First-principles data

compound	symmetry	system	method	result
HfCo4Ge6	I-42m	-	HSE06 hybrid DFT	calculated band gap 0.0 eV
Ni2CuTe6	C2/m	-	rVV10	volume 24 Å³ per atom
Nb₅SnGe₂	Fmmm, orthorhombic	-	BEEF-vdW	density of states within about 0.4 eV of the Fermi level 0.472 states/eV per atom
Li₂UN₂	P3̄m1, trigonal	(112̄0) surface plane, 6.9 Å film	PBEsol+D4	calculated band gap 0.0 eV